crystal	space group	system	method	result
I2 Mo3 Te6 Zr1	Cmcm	-	r2SCAN+rVV10	formation energy from the elements -0.42 eV/atom
Al1 B4 Mn1	Pbam	-	r2SCAN	ρ 4.12 g cm⁻³; cohesive energy (E_coh) 5.34 eV/atom; total DOS at the Fermi energy 0.15 per eV per atom
Ga15 N15 O1 Tc1	Cm	-	HSEsol	ρ 6.26 g cm⁻³; E_hull (compound itself excluded from the hull) 126 meV/atom
Ag2HgSiSe2S2	C2	-	r2SCAN	ρ 5.80 g cm⁻³; E_hull (compound itself excluded from the hull) 37 meV/atom; cohesive energy (E_coh) 3.09 eV/atom
Be2 Cu1 Pt1	P4/mmm	hydrogen interstitial (Hᵢ)	r2SCAN	M_tot(host cell + one H atom) − M_tot(host cell) 0.00 Bohr magnetons
Ca4 Ga2 Ni3 Rh3	R3̄m	-	r2SCAN	formation energy from the elements -0.45 eV/atom
3R-AgRhO₂	-	(011̄2) face	r2SCAN	adsorption energy of the undissociated H₂ molecule with the r²SCAN meta-GGA -0.64 eV
Al3 Au2 Pb1	P3̄m1	-	r2SCAN	formation energy from the elements -0.35 eV/atom
Sc2HfFe5Co	R-3m	-	r2SCAN	largest atom-resolved magnetic moment 2.61 Bohr magnetons; spontaneous magnetization 0.94 T; Fermi-level spin polarization magnitude 5 %; E(lowest non-FM order) − E(FM) 55 meV per magnetic atom
Ti2CO	Fd-3m	-	r2SCAN	B_0 241 GPa
Zr12Au4C9Bi6	P1	-	r2SCAN	ρ 9.02 g cm⁻³; E_hull (compound itself excluded from the hull) 52 meV/atom; cohesive energy (E_coh) 6.00 eV/atom; total DOS at the Fermi energy 0.24 per eV per atom
Al11 K1 Na10 O22	Cm	-	r2SCAN	self-trapping energy of the hole polaron 0.87 eV; STH level depth 1.93 eV
inverse spinel NiAl₂O₄	P4₁22	-	r2SCAN+U	volume per atom 9.3 A^3/atom
Be1 C1 N1 Re1	P6₃mc	-	r2SCAN	computed VBM–CBM gap 0.47 eV
ordered Sn₀.₂Ge₀.₆Si₀.₂	Cm	-	r2SCANh	computed VBM–CBM gap 1.16 eV
NiCu2Be2	I4/mmm	-	r2SCAN	volume per atom 9.6 A^3/atom